Formula & Symmetry & Functional & Average DOS within approximately ±0.2 eV of the Fermi level [states/eV per atom] & Hill shear modulus [GPa] & E_Hill [GPa] & Energy relative to the Pnma phase [meV per atom] & VRH Poisson's ratio & Speed of sound (longitudinal, polycrystalline) [km s⁻¹] \\
\hline
VNiSi & P6_3/mmc, hexagonal & r2SCAN meta-GGA & 0.867 & 88.33 & 233.6 & 100.8 & 0.323 & 7.226 \\